First-principles data

According to PBEsol on r2SCAN+rVV10 geometries, ferroelectric orthorhombic (Pca2_1) Hf0.5Zr0.5O2(111) sandwiched between short-circuited Pt(111) electrodes (6 cation planes thick, ordered alloy, fcc Pt strained to fit the film, abrupt single-domain model, polarization counted from cubic fluorite, with 1/2 O added for each outermost cation at its top interface, at the top electrode) (remark: the same calculation in r2SCAN+rVV10 missed its lab check; an electrode reconstructed; includes any change in the interface's bonding) has a change in electron barrier height on polarisation reversal (pointing away from the electrode minus towards it) of -0.36 eV.
At the LDA on r2SCAN+rVV10 geometries level, a ferroelectric Pca2_1 Hf0.5Zr0.5O2(001) film sandwiched between Ta-terminated TaN(111) electrodes under short-circuit conditions (8 cation planes thick, ordered alloy, rock-salt TaN strained to fit the film, abrupt single-domain model, polarization counted from cubic fluorite) (remark: the same calculation in r2SCAN+rVV10 missed its lab check; an electrode reconstructed; includes any change in the interface's bonding) shows a change in electron barrier height on polarisation reversal (pointing away from the electrode minus towards it) of -0.76 eV.
At the r2SCAN+rVV10 level, a shorted capacitor of tetragonal (P4mm) PbZr0.5Ti0.5O3 (001) between Cr(001) electrodes (17 cation planes thick, ending in PbO, ordered alloy, bcc Cr strained to fit the film, abrupt single-domain model) (remark: this method missed its lab check; sensitive to spin; a band edge is near the Fermi level in r2SCAN+rVV10, so carriers may spill into the film; electrons in the film probably pin an interface's barrier; includes any change in the interface's bonding) shows a change in electron barrier height on polarisation reversal (pointing away from the electrode minus towards it) of -0.21 eV.
According to LDA on r2SCAN+rVV10 geometries, (001)-oriented polar orthorhombic ZrO2 (space group Pca2_1) between short-circuited (110)-oriented molybdenum electrodes (8 cation planes thick, bcc Mo strained to fit the film, abrupt single-domain model, polarization counted from cubic fluorite, with 1/2 F added for each outermost cation at its top interface, at the bottom electrode) (remark: the same calculation in r2SCAN+rVV10 missed its lab check; includes any change in the interface's bonding) has a change in electron barrier height on polarisation reversal (pointing away from the electrode minus towards it) of 0.00 eV.
According to TASK on r2SCAN+rVV10 geometries, a shorted metal-insulator-metal capacitor with MoSi2(110) electrodes and a wurtzite Al0.86B0.14N(0001) dielectric (8 cation planes thick, ordered alloy with zigzag chains of the rarer cation, tetragonal MoSi2 strained to fit the film, abrupt single-domain model) (remark: the same calculation in r2SCAN+rVV10 missed its lab check; an electrode reconstructed; includes any change in the interface's bonding) has a change in electron barrier height on polarisation reversal (pointing away from the electrode minus towards it) of 0.42 eV.
At the PBEsol with a finer k-mesh on r2SCAN+rVV10 geometries level, a short-circuited capacitor of tetragonal P4mm PbTiO3(001) with VN(001) electrodes (16 cation planes thick, ending in TiO2 below and PbO above, rock-salt VN strained to fit the film, abrupt single-domain model, at the bottom electrode) (remark: the same calculation in r2SCAN+rVV10 missed its lab check; the electrode is strained by up to 5.3%; sensitive to spin; carriers spilled into the film in r2SCAN+rVV10, so barriers and fields reflect a pinned band edge, not the interface; electrons in the film probably pin an interface's barrier; sensitive to the k-mesh; includes any change in the interface's bonding) shows a change in electron barrier height on polarisation reversal (pointing away from the electrode minus towards it) of 0.42 eV.
According to PBEsol with a finer k-mesh on r2SCAN+rVV10 geometries, (001)-oriented polar orthorhombic Hf0.5Zr0.5O2 (space group Pca2_1) between short-circuited (110)-oriented tungsten electrodes (8 cation planes thick, ordered alloy, bcc W strained to fit the film, abrupt single-domain model, polarization counted from cubic fluorite, with 1/6 O removed for each outermost cation at its top interface, at the bottom electrode) (remark: the same calculation in r2SCAN+rVV10 missed its lab check; includes any change in the interface's bonding) has a change in electron barrier height on polarisation reversal (pointing away from the electrode minus towards it) of -0.45 eV.
At the TASK on r2SCAN+rVV10 geometries level, (001)-oriented polar orthorhombic Hf0.5Zr0.5O2 (space group Pca2_1) between short-circuited (110)-oriented molybdenum electrodes (8 cation planes thick, ordered alloy, at +1% biaxial strain, bcc Mo strained to fit the film, abrupt single-domain model, polarization counted from cubic fluorite) (remark: the same calculation in r2SCAN+rVV10 missed its lab check; includes any change in the interface's bonding) shows a change in electron barrier height on polarisation reversal (pointing away from the electrode minus towards it) of 0.24 eV.